[DFT-HSE06] ordered Rb₀.₂₅K₀.₇₅CO (Amm2, no. 38): average distance between Rb and its 9 nearest neighbours = 2.941 Å